Simulation summary

According to r2SCAN, a Zn atom (bonded to 4 O; 3.48 Å from the defect) at an O vacancy (charge +2; the missing O was bonded to 1 In, 2 Ga and 1 Zn; nearest metals In at 2.4 Å, Ga at 2.5 Å, Zn at 2.5 Å, Ga at 2.7 Å and Ga at 3.3 Å) in amorphous InGaZnO4 of low density (5.53 g/cm³) (remark: not checked against measurements; a learned potential made the glass; without the cell's charged background, about 0.2 eV higher per unit of positive charge; with the core hole its sign may differ) has a Zn 1s binding energy shift without final-state effects, relative to the Zn average in the defect-free film of -0.11 eV and a Zn 1s binding energy shift without final-state effects, relative to the same atom in the absence of the defect of -0.10 eV. According to rev-vdW-DF2, cyclo[C(CH2CH3)CH2CH2CH2CH] adsorbed on δ-phase Ni2Si(100) with Ni termination (axes b < a < c) (remark: this method missed its lab check on binding energies) has a ΔG_ads (harmonic approximation, 200 °C, 10 Pa) of -0.25 eV, a ΔG_ads (harmonic approximation, 300 °C, 10 Pa) of 0.04 eV and a ΔG_ads (harmonic approximation, 400 °C, 10 Pa) of 0.32 eV. At the r2SCAN level, Si on In's site with added H near the interface of amorphous Al2O3 on bixbyite In2O3(001) (3.7 Å into the bixbyite In2O3 from interface 1) (remark: one site in one model; this method missed its lab check) shows an O–H separation at charge state +2 of 0.973 Å, a harmonic wavenumber of the O-H stretching vibration for charge state +2 of 3623 cm^-1, an anharmonically corrected O-H stretching frequency, q = +2 of 3434 cm^-1, a harmonic O-D stretch wavenumber at charge state +2 of 2637 cm^-1 and an anharmonic O-deuterium stretching vibrational frequency in the +2 charge state of 2537 cm^-1. According to RPBE ΔSCF on r2SCAN+rVV10 geometries, an N atom (bonded to 3 H, and to Ir of the surface) of intact adsorbed NH3 on (2×2) phase of fcc-site O on Ir(111) at 1/4 ML coverage (areal coverage of 0.98 per square nanometer) (remark: not checked against measurements) has a nitrogen 1s core-electron binding energy shift (ΔCEBE) from N bonded to 3 H in gaseous NH3, after addition of the work function of the surface without adsorbate of 0.21 eV. At the DD-PBE0 level, O interstitial in 2:1:3 (In:Ga:Zn) amorphous In-Ga-Zn oxide (E_F at the CBM, referenced to ½O2) (remark: a learned potential made the glass; not checked against measurements, and a related check on crystals missed) shows a root-mean-square deviation of the formation energy from its site average, charge 0 of 0.25 eV and a root-mean-square deviation of the formation energy from its site average, charge -2 of 0.44 eV. According to r2SCAN+rVV10, SiH3(NiPr2) on OH-terminated hexagonal La2O3(0001) with 10.0 OH per square nanometre (0.83 intact molecules per nm²) (remark: one of several forms of this termination; the surface is metastable, as it has a lower form) has a shortest Si_ads–O_surf bond distance of 1.82 Å, a shortest O-H···N hydrogen bond length, from surface H to acceptor N of 2.02 Å, a largest Si-N bond length change upon adsorption of 0.110 Å and a largest Si-H bond length change upon adsorption of 0.055 Å. At the rev-vdW-DF2//r2SCAN+rVV10 level, the etch step *SnF + HCl(g) → *SnF-Cl + H (on 1 F) (HCl splitting its H-Cl bond) on (110)-oriented rutile SnO2 whose fluorinated surface holds 4.7 terminal and 4.7 bridging F ligands per square nanometre (1.29 nm² surface cell) (remark: not checked against measurements; sensitive to the slab's thickness) shows a pre-reaction adsorption energy, negative for a bound state of -0.29 eV. According to PBE0-D3(BJ)//ωB97X-D3(BJ), the gas-phase DEA channel (MgBr2)2 + e⁻ → MgBr2⁻ + MgBr2 (remark: not checked against measurements) has a thermochemical reaction threshold ΔE(0 K) of 0.41 eV.